First-principles data

Compound & Space group & Functional & Remark & Enthalpy of mixing ΔH$_{mix}$ from the Pm$\bar{3}$m end members PtAl and PtGa [meV/atom] \\
\hline
cubic ordered PtAl$_{0.75}$Ga$_{0.25}$ & Im$\bar{3}$m & rSCAN & doubtful: it includes the strain energy of another functional's geometry & 7.645 \\